Calculated properties

[PBEsol] Al1 La2 Si1 in No. 38: theoretical bandgap = 0.00 eV
[r²SCAN] Pb1 S2 Sn1, film with its surfaces parallel to the (10-10) planes, about 8 Å thick ({211} on the underlying cubic axes), with Hg for the outermost Pb: electron affinity (EA) = 4.20 eV
[rev-vdW-DF2] Ga1 Mg2 Pt1 Sr1 in No. 107: theoretical bandgap = 0.00 eV
[HSE06] Heusler ZrPd2In, (110)-oriented surface, 6.9 Å film: theoretical bandgap = 0.00 eV; vs lab value: bulk ZrPd2In (Heusler, Fm-3m): band gap 0 eV (a metal, no gap)
[GW (G₀W₀@HSE06)] Cd3 S4 Zn1 in No. 8: theoretical bandgap = 2.53 eV
[PBEsol] Cd3 Mg3 S2 Se4 in No. 156, Sb on the Cd site (Sb_Cd) (next to 3 S and 1 Se), 1 in 12 (remark: doubtful: the moment doesn't fit the electron count, so bands are partly filled on this k-mesh): net spin magnetic moment per cell = 0.778 μ_B, highest spin magnetic moment among all atomic sites = 0.246 μ_B
[PBEsol] CaZnSi2N4 in I-4: G_H = 74.71 GPa, Hill-averaged Young's modulus = 194.2 GPa, C11 = 314.2 GPa, C12 = 99.73 GPa, C13 = 143.0 GPa, C33 = 151.8 GPa
[PBEsol] Ag1 Co1 Hf4 in No. 123, (110)-oriented surface, 6.7 Å film: D(E) averaged from about 0.2 eV below to about 0.2 eV above E_F = 1.167 states/eV per atom, highest spin magnetic moment among all atomic sites = 0.000 μ_B
[r²SCAN] Ag5 Ni3 Pt1 in No. 44: atomic volume = 14.9 Å^3/atom
[HSEsol] Li2TeF6 in P-31m, (10-11) surface, 9.6 Å film (remark: doubtful: it includes the strain energy of another functional's geometry): E_surf = 0.19 J m⁻²
[HSE06] tetragonal CaWO4, (101)-oriented surface, 9.5 Å film: E_surf = 0.56 J m⁻²
[SOGGA] Ga1 Ni6 Ta1 in No. 187, neutral Ni vacancy (V_Ni) (site 2 of 2), 24-atom cell: D(E) averaged from about 0.4 eV below to about 0.4 eV above E_F = 0.633 states/eV per atom
[PET-OMAD-S+D3(BJ) (machine-learned potential)] Cu2 Mg1 S1 Si1 Te3 in No. 8: G_H = 20.56 GPa, Hill-averaged Young's modulus = 55.65 GPa, isotropic Poisson ratio (VRH) = 0.353, isotropic aggregate V_P = 4.182 km s⁻¹, S-wave velocity of the polycrystalline material = 1.991 km s⁻¹, Debye temperature from elastic constants = 231.8 K
[WC] LiTaCoGa in F-43m (remark: doubtful: it includes the strain energy of another functional's geometry): formation energy from the elements = -0.32 eV/atom
[HSE06] Ga1 In1 Sb2 in No. 26, (110)-oriented surface, 11.6 Å film: theoretical bandgap = 1.10 eV; vs lab value: bulk Ga0.5In0.5Sb (alloy, F-43m): band gap 0.43 eV
[r2SCAN+rVV10] Ni1 Sn2 in No. 62, (010)-oriented surface, 6.0 Å film: electron work function = 4.32 eV
[vdW-DF2] Ba3 Mn1 Nb2 O9 in No. 164, neutral O vacancy (V_O) (next to 2 Nb), 30-atom cell, from the pure elements (remark: doubtful: it includes the strain energy of another functional's geometry): E_form = 6.37 eV
[vdW-DF2] Co1 Ni2 Pd1 in No. 123, (110)-oriented surface, 5.4 Å film: magnetic moment = 0.87 μB/atom
[TASK] P1 Se3 Sn1 in No. 14: theoretical widest DOS gap near the Fermi level E_F = 2.510 eV, theoretical energy of the lowest unoccupied state relative to the highest occupied state = 2.510 eV; vs lab value: band gap 1.73 eV (single crystal)
[r2SCAN+SOC] Co3 Ge2 Sr1 in No. 191, Al on the Ge site (Al_Ge), 1 in 12: D(E) averaged from about 0.4 eV below to about 0.4 eV above E_F = 0.814 states/eV per atom
[r2SCAN+SOC] Pd1 Tl1 Y1 in No. 157, neutral antisite Y on the Pd sublattice (Y_Pd) (next to 3 Tl and 6 Y), 27-atom cell, from the pure elements (remark: doubtful: it includes the strain energy of another functional's geometry): E_form = 3.07 eV
[SevenNet-0 (machine-learned potential)] Cu2Pt2NiAl5 in Amm2: formation energy from the elements = -0.62 eV/atom
[PBEsol] Fe1 Ni5 Pt2 in No. 65, neutral Fe vacancy (V_Fe), 32-atom cell: avg. 1NN radial relaxation around the defect (+ outward, − inward) = -0.017 Å, maximum displacement of a host atom from its unrelaxed position = 0.061 Å
[r2SCAN+D3(BJ)+SOC] Ga4 Ir1 Rh2 Sr1 in No. 166, neutral Ir vacancy (V_Ir), 32-atom cell: D(E) averaged from about 0.4 eV below to about 0.4 eV above E_F = 0.370 states/eV per atom
[HSE06] Al1 Hf1 O6 Sr2 in No. 225: D(E) averaged from about 0.4 eV below to about 0.4 eV above E_F = 0.379 states/eV per atom
[optPBE-vdW] simple cubic Po: D(E) averaged from about 0.2 eV below to about 0.2 eV above E_F = 0.594 states/eV per atom, average band velocity magnitude at E_F = 15.68 10⁵ m/s
[HSEsol] Al4 Mg1 Y1 in No. 164, (10-10)-oriented surface, 14.3 Å film: theoretical bandgap = 0.00 eV
[PBEsol] A15 Nb3Ge, Sn on the Ge site (Sn_Ge), 1 in 8: D(E) averaged from about 0.4 eV below to about 0.4 eV above E_F = 1.093 states/eV per atom
[r²SCAN] Hg1 Mg1 S3 Zn1 in No. 5, Sb on the Hg site (Sb_Hg), 1 in 5: substitution energy = 1.73 eV
[r2SCAN+D3(BJ)] S8 Ta5 in No. 12, 2D sheet, 1 layer: cleaving energy = 0.53 J m⁻²
[mBEEF] Cu2 Na2 S4 Zr1 in No. 12, (001)-oriented surface, 6.5 Å film: ionization energy = 2.96 eV
[HSE06] Ta3 W4 in No. 139 (remark: doubtful: it includes the strain energy of another functional's geometry): formation energy from the elements = -0.10 eV/atom